- Rh3Te8 [R-3]: r2SCAN meta-GGA incompressibility 66 GPa
- TaSiSb [No. 129]: r2SCAN meta-GGA formation energy per atom -0.32 eV atom⁻¹
- Cs2CuNbTe4 [No. 70]: r2SCAN+rVV10 formation energy per atom -0.82 eV atom⁻¹
- AcAsS [No. 11]: r2SCAN+rVV10 magnetic moment per atom 0.00 Bohr magnetons per atom
- MgBeSi2P4 [I-4]: HSE06 hybrid DFT theoretical VBM–CBM gap 1.96 eV
- Ag7Cu8GaAl16S32 [No. 8]: r2SCANh D_calc 3.66 g/cm³
- Ba3GaN3 [No. 176], neutral N vacancy, N-rich conditions: r2SCAN meta-GGA E_f 0.88 eV
- Zr3Nb2MnGe3 [No. 71], (001) surface plane: r2SCAN meta-GGA electron work function 3.28 eV
- SrSi2S5 [No. 122]: r2SCAN meta-GGA incompressibility 36 GPa
- La2PbBi [No. 141]: r2SCAN+rVV10 magnetic moment per atom 0.00 Bohr magnetons per atom
- LiRuO3 [No. 148]: r2SCAN meta-GGA D_calc 4.91 g/cm³, E_hull (compound itself excluded from the hull) 26 meV per atom, atomization energy per atom 4.73 eV atom⁻¹
- CaCu2SnSe4 [No. 82], (213) surface plane: r2SCAN meta-GGA (remark: may be polar) surface energy 0.37 J m⁻²
- K5(CN2)2Br [I4/mmm], (001) surface: r2SCAN+rVV10 surface energy 0.47 J m⁻²
- In3BO6 [Pnma]: r2SCAN meta-GGA incompressibility 169 GPa
- CsRbSm2S4 [No. 51]: r2SCAN meta-GGA D_calc 4.53 g/cm³
- BiSbSiO6 [No. 149], (11-22) surface plane: r2SCAN meta-GGA surface energy 0.90 J m⁻²
- MAX-phase Zr2InN: r2SCAN meta-GGA average volume per atom 17.5 A^3/atom
- La5Sc [Cmcm], (031) surface: r2SCAN meta-GGA adsorption energy of intact CH4 (r²SCAN) -0.11 eV
- Ga2Ge2AsTe [No. 166]: r2SCAN+rVV10 shear modulus 29 GPa, elastic modulus 72 GPa
- Ca2In2AlAs3Te [No. 186]: r2SCAN+rVV10 magnetic moment per atom 0.00 Bohr magnetons per atom
- TiWO4 [P2/c]: r2SCAN+U D_calc 6.69 g/cm³, E_hull (compound itself excluded from the hull) 96 meV per atom
- Y3InSbAsTe2 [No. 160]: r2SCAN meta-GGA shear modulus 33 GPa, elastic modulus 78 GPa
- SrNi4Sb2 [I4/mcm], compare: mixture: BEEF-vdW against the same mixture BEEF-vdW energy relative to the mixture of competing phases 1 meV per atom
- BaHfSeS2 [No. 62]: r2SCAN meta-GGA average volume per atom 25.6 A^3/atom